Compound, Method, Valence offset (film less substrate) [eV], Conduction offset (film less substrate) [eV]
tetragonal AgGaS₂ (101)/cubic ZnGa₂O₄ (100) heterointerface, r2SCAN+rVV10 with HSE06 band edges, 2.18, 0.03